bare Ru(0001), full inhibitor layer of ethanol (bound by EtOH → C2H5O* + ½ H2), 1.57 nm² cell, 5.7 molecules per nm²; rev-vdW-DF2//r2SCAN+rVV10 (remark: r2SCAN+rVV10 missed its lab check on layers' densities and losses); mean reaction energy per molecule: -0.74 eV; reaction energy of putting back the most weakly held molecule: -0.47 eV
Mo (110), bare, full inhibitor layer of butanal (bound by butanal → C4H7O* + ½ H2), 1.54 nm² surface unit cell, packing density 5.9 molecules/nm²; RPBE//r2SCAN+rVV10 (remark: r2SCAN+rVV10 missed its lab check on layers' densities and losses); mean reaction energy per molecule: 0.13 eV; reaction energy of putting back the most weakly held molecule: 1.52 eV
bare (100) face of TiN, full inhibitor layer of trimethoxy(phenyl)silane (bound by SiPh(OMe)3 → SiC8H11O2* + CH3O*), 1.78 nm² surface unit cell, packing density 1.1 molecules/nm²; rev-vdW-DF2//r2SCAN+rVV10 (remark: r2SCAN+rVV10 missed its lab check on layers' densities and losses; the full layer's count is a toss-up); mean reaction energy per molecule: -1.77 eV; reaction energy of putting back the most weakly held molecule: -1.90 eV
amorphous HfO2 with 6.7 OH per nm², full inhibitor layer of acetylacetone (enol) (bound by Hacac + OH* → C5H7O2* + H2O), 1.19 nm² cell, 3.3 molecules per nm²; r2SCAN+rVV10 (remark: this method missed its lab check on layers' densities and losses; one patch of a glass that a learned potential made); mean reaction energy per molecule: -0.58 eV; reaction energy of putting back the most weakly held molecule: -0.37 eV
a-SiO₂ (4.1 OH/nm²), full inhibitor layer of 1,2,4-triazole (bound by triazole + OH* → C2H2N3* + H2O), 1.45 nm² surface unit cell, packing density 3.4 molecules/nm²; HSE06-D3(BJ)//r2SCAN+rVV10 (remark: r2SCAN+rVV10 missed its lab check on layers' densities and losses; one patch of a glass that a learned potential made; the full layer is unfavourable at 200 °C and 100 Pa; the slab has a lower form; this layer may not form); mean reaction energy per molecule: 0.44 eV; reaction energy of putting back the most weakly held molecule: 0.62 eV
Cu (111), bare, full inhibitor layer of benzotriazole (bound by benzotriazole → C6H4N3* + ½ H2), 1.48 nm² surface unit cell, packing density 4.7 molecules/nm²; RPBE//r2SCAN+rVV10 (remark: r2SCAN+rVV10 missed its lab check on layers' densities and losses); mean reaction energy per molecule: 0.74 eV; reaction energy of putting back the most weakly held molecule: 2.36 eV
W (110), bare, full inhibitor layer of (diethylamino)trimethylsilane (bound by SiMe3(NEt2) → SiC7H18N* + ½ H2), 1.48 nm² surface unit cell, packing density 2.0 molecules/nm²; rev-vdW-DF2//r2SCAN+rVV10 (remark: r2SCAN+rVV10 missed its lab check on layers' densities and losses); mean reaction energy per molecule: -1.09 eV; reaction energy of putting back the most weakly held molecule: -1.00 eV
a-Si₃N₄ with 4.3 NH₂/nm² and 4.3 NH/nm², full inhibitor layer of methanethiol (bound by MeSH + NH2* → CH3S* + NH3), 1.16 nm² surface unit cell, packing density 3.4 molecules/nm²; HSE06-D3(BJ)//r2SCAN+rVV10 (remark: r2SCAN+rVV10 missed its lab check on layers' densities and losses; one patch of a glass that a learned potential made; the slab has a lower form; this layer may not form); mean reaction energy per molecule: -0.24 eV; reaction energy of putting back the most weakly held molecule: -0.12 eV
a-Al₂O₃ (7.2 OH/nm²), full inhibitor layer of FC6H4NH2 (bound by FC6H4NH2 + OH* → C6H5NF* + H2O), 1.11 nm² surface unit cell, packing density 3.6 molecules/nm²; HSE06-D3(BJ)//r2SCAN+rVV10 (remark: r2SCAN+rVV10 missed its lab check on layers' densities and losses; one patch of a glass that a learned potential made; the full layer is unfavourable at 200 °C and 100 Pa; the slab has a lower form); mean reaction energy per molecule: -0.01 eV; reaction energy of putting back the most weakly held molecule: 0.15 eV